{"compound": "hydroxylated ZrO₂(1̄11) in the monoclinic phase, with 4.5 bridging OH/nm²", "system": "reaction [C2H3O2]* + HfCl4 → Cl* + [C2H3O2]HfCl3* at a full inhibitor layer of acetic acid (bound by AcOH + OH* → C2H3O2* + H2O; 4.5 per nm²), less one molecule per cell,, surface cell area 1.33 nm²", "method": "rev-vdW-DF2//r2SCAN+rVV10", "remark": "not checked against measurements; a higher saddle may lie on the way; an unconfirmed saddle", "transition-state level, with the zero of energy at the separated reactants [eV]": -1.58, "activation energy from the adsorbed state [eV]": 0.27}
{"compound": "amorphous HfO2 with 6.7 OH per nm², carrying the product of Ru(tmm)(CO)3 → Ru(tmm)(CO)2* + CO", "system": "H2 adsorbed, 1.19 nm² slab cell, gas phase at 10 Pa", "method": "transition-state theory on rev-vdW-DF2//r2SCAN+rVV10", "remark": "not checked against measurements; one patch of a glass that a learned potential made", "log10(equilibrium coverage) of the molecularly adsorbed species at 250 °C, as a fraction of sites and with reactions neglected": -7.6}
{"compound": "amorphous SiO₂ surface bearing 4.1 OH groups per nm²", "system": "reaction O-H* + TiBr4 → O-TiBr3* + HBr at a full inhibitor layer of (dimethylamino)trimethylsilane (bound by SiMe3(NMe2) + H* → SiC3H9* + C2H7N; 2.8 per nm²), less one molecule per cell,, surface cell area 1.45 nm²", "method": "r2SCAN+rVV10", "remark": "one patch of a glass that a learned potential made; the slab has a lower form", "QTAIM charge of the reacting O atom at the transition state [e]": -1.42, "QTAIM charge of the reacting H atom at the transition state [e]": 0.42, "QTAIM charge of the reacting Ti atom at the transition state [e]": 1.98, "QTAIM charge of the reacting Br atom at the transition state [e]": -0.45}
{"compound": "bare NiSi(010) slab cut from the Pnma cell with b as its shortest edge", "system": "reaction [C4H9S]* + Hf(NMe2)4 → NMe2* + [C4H9S]Hf(NMe2)3 (Hf(NMe2)4 = tetrakis(dimethylamido)hafnium) at a full inhibitor layer of butanethiol (bound by BuSH → C4H9S* + H*; 4.4 per nm²), less one molecule per cell,, surface cell area 1.13 nm²", "method": "optB88-vdW//r2SCAN+rVV10", "remark": "not checked against measurements; other bonds change too; the reference layer relaxed to a lower form; the slab has a lower form", "reaction energy with the products still adsorbed, referenced to the separated reactants [eV]": -1.01, "reaction energy including product desorption, relative to the separated reactants [eV]": 0.44}
{"compound": "bare W(110)", "system": "reaction [C8H17S]* + HfCp(NMe2)3 → NMe2* + [C8H17S]Hf(C5H5)(NMe2)2 (HfCp(NMe2)3 = (cyclopentadienyl)tris(dimethylamido)hafnium) at a full inhibitor layer of 1-octanethiol (bound by OctSH → C8H17S* + ½ H2; 6.1 per nm²), 1.48 nm² cell, gas at 10 Pa", "method": "transition-state theory on r2SCAN+rVV10", "remark": "not checked against measurements; an inhibitor lifts off the surface, over an unknown barrier; from a constrained structure, not a true saddle; the final products' energy is unknown; with estimated vibrations", "log10(net TOF / s⁻¹) at 150 °C, without competing reactions": -120.5, "log10(net TOF / s⁻¹) at 250 °C, without competing reactions": -98.8, "log10(net TOF / s⁻¹) at 350 °C, without competing reactions": -84.1}
{"compound": "disordered RuO₂/Ru(0001) with 3.8 OH nm⁻², a stand-in for ruthenium's native oxide", "system": "bis(ethylcyclopentadienyl)ruthenium adsorbed on a full inhibitor layer of butylphosphonic acid (bound by BuPO3H2 + OH* → PC4H10O3* + H2O; 3.8 per nm²), surface cell area 1.57 nm²", "method": "transition-state theory on r2SCAN+rVV10", "remark": "not checked against measurements; one patch of a glass that a learned potential made; with estimated vibrations", "activation energy of non-dissociative desorption at 250 °C (Arrhenius) [eV]": 0.81, "log10 of the frequency factor for molecular desorption in s⁻¹ at 250 °C": 18.2, "base-10 logarithm of the rate constant for desorption of the intact molecule in s⁻¹ at 150 °C": 8.6, "base-10 logarithm of the rate constant for desorption of the intact molecule in s⁻¹ at 250 °C": 10.4, "base-10 logarithm of the rate constant for desorption of the intact molecule in s⁻¹ at 350 °C": 11.7}
{"compound": "H-terminated Si₀.₅Ge₀.₅(100)-(2×1) (one H per dimer atom)", "system": "reaction Si-H* + SiCl4 → Si-Cl* + SiHCl3, 1.22 nm² slab cell, gas phase at 10 Pa", "method": "transition-state theory on rev-vdW-DF2//r2SCAN+rVV10", "remark": "this method missed its lab check on sticking probabilities; one random arrangement of the alloy; with estimated vibrations", "log10(net TOF / s⁻¹) at 150 °C, without competing reactions": -14.4, "log10(net TOF / s⁻¹) at 250 °C, without competing reactions": -11.6, "log10(net TOF / s⁻¹) at 350 °C, without competing reactions": -9.6, "log10(net TOF / s⁻¹) at 450 °C, without competing reactions": -8.2}
{"compound": "bare Ru(0001) slab", "system": "reaction Si(OH)(OtBu)3 → Si(OH)(OtBu)2* + OtBu* (Si(OH)(OtBu)3 = tris(tert-butoxy)(hydroxy)silane) at a full inhibitor layer of butanethiol (bound by BuSH → C4H9S* + ½ H2; 5.7 per nm²), 1.57 nm² slab cell, gas phase at 10 Pa", "method": "transition-state theory on rev-vdW-DF2//r2SCAN+rVV10", "remark": "not checked against measurements; a surface atom is drawn up, over an unknown barrier; from a constrained structure, not a true saddle; the final products' energy is unknown; with estimated vibrations", "log10(net TOF / s⁻¹) at 150 °C, without competing reactions": -84.1, "log10(net TOF / s⁻¹) at 250 °C, without competing reactions": -68.8, "log10(net TOF / s⁻¹) at 350 °C, without competing reactions": -58.4}
{"compound": "bare TiN(100)", "system": "tricarbonyl(cycloheptatriene)molybdenum adsorbed on a full inhibitor layer of pyridine (bound by pyridine → C5H4N* + ½ H2; 4.5 per nm²), 1.78 nm² cell", "method": "transition-state theory on optB88-vdW//r2SCAN+rVV10", "remark": "not checked against measurements; its electronic state is in doubt; with estimated vibrations", "base-10 logarithm of the rate constant for desorption of the intact molecule in s⁻¹ at 150 °C": 10.5, "base-10 logarithm of the rate constant for desorption of the intact molecule in s⁻¹ at 250 °C": 12.0, "base-10 logarithm of the rate constant for desorption of the intact molecule in s⁻¹ at 350 °C": 12.9}
{"compound": "amorphous Ta₂O₅ surface bearing 4.7 OH groups per nm²", "system": "MoCl5 adsorbed on a full inhibitor layer of trimethoxy(propyl)silane (bound by Si(nPr)(OMe)3 + H* → SiC5H13O2* + CH4O; 1.6 per nm²), surface cell area 1.27 nm²", "method": "optB88-vdW//r2SCAN+rVV10", "remark": "not checked against measurements; one patch of a glass that a learned potential made; the slab has a lower form", "E_ads of the molecule (negative = bound) [eV]": -1.29}
{"compound": "amorphous WO3 with 4.1 OH per nm² (a model of tungsten's native oxide), carrying the product of MoO2(acac)2 → MoO2(acac)* + acac*", "system": "H2 adsorbed, 1.46 nm² cell", "method": "HSE06-D3(BJ)//r2SCAN+rVV10", "remark": "not checked against measurements; one patch of a glass that a learned potential made; the precursor's own reaction is doubtful", "E_ads of the molecule (negative = bound) [eV]": -0.09}
{"compound": "2×1 reconstruction of Si(100) with one OH and one H coadsorbed on each dimer and OH at the same end of every dimer in a row", "system": "reaction Si-H* + RuCp2 → Si-Ru(C5H5)* + CpH (with further changes of bonds; RuCp2 = bis(cyclopentadienyl)ruthenium), surface cell area 1.18 nm²", "method": "optB88-vdW//r2SCAN+rVV10", "remark": "r2SCAN+rVV10 missed its lab check on barriers", "activation energy from the adsorbed state [eV]": 2.25, "transition-state level, with the zero of energy at the separated reactants [eV]": 1.31}
{"compound": "bare Mo(110) slab", "system": "MoCl5 adsorbed on a full inhibitor layer of CF3C2H4SH (bound by CF3C2H4SH → C3H4SF3* + ½ H2; 5.9 per nm²), 1.54 nm² slab cell, gas phase at 10 Pa", "method": "transition-state theory on r2SCAN+rVV10", "remark": "not checked against measurements; with estimated vibrations", "log10(equilibrium coverage) of the molecularly adsorbed species at 400 °C, as a fraction of sites and with reactions neglected": -10.0}
{"compound": "amorphous Al2O3 with 7.2 OH per nm²", "system": "full inhibitor layer of trimethoxy(phenyl)silane (bound by SiPh(OMe)3 + H* → SiC8H11O2* + CH4O), 1.11 nm² cell, 1.8 molecules per nm²", "method": "ωB97M-V//r2SCAN+rVV10", "remark": "r2SCAN+rVV10 missed its lab check on layers' densities and losses; one patch of a glass that a learned potential made; sensitive to the site; the full layer is bonded otherwise than a lone molecule; the slab has a lower form", "mean energy of reaction per molecule [eV]": -1.17}
{"compound": "amorphous Si3N4 with 4.3 NH2 and 4.3 NH per nm², carrying the product of N-H* + Ru(dmpd)2 → N-Ru(dmpd)* + Hdmpd", "system": "reaction Ru(dmpd)* + H2 → RuH* + Hdmpd, surface cell area 1.16 nm²", "method": "optB88-vdW//r2SCAN+rVV10", "remark": "not checked against measurements; its edge-sharing tetrahedra may be unusually reactive; one patch of a glass that a learned potential made; the precursor's own reaction is doubtful; the slab has a lower form", "reaction energy with the products still adsorbed, referenced to the separated reactants [eV]": 0.31, "reaction energy including product desorption, relative to the separated reactants [eV]": 2.75, "energy cost of desorbing the volatile by-product [eV]": 2.44}
{"compound": "bare Cu(111)", "system": "dicarbonyl(cyclopentadienyl)cobalt adsorbed on a full inhibitor layer of aniline (bound by aniline → C6H6N* + ½ H2; 5.4 per nm²), 1.48 nm² cell", "method": "rev-vdW-DF2//r2SCAN+rVV10", "remark": "not checked against measurements", "E_ads of the molecule (negative = bound) [eV]": -0.36}